Simulation summary

We ran r2SCAN meta-GGA on the (010) facet of Ca2ZrO4 (Pbam, no. 55) and found that its surface energy γ is 1.3 J/m2. When Mg3AsN (I4/mcm) is calculated with HSE06 hybrid DFT, the calculated minimum direct band gap is 2.24 eV and the theoretical density is 3.61 g/cm^3.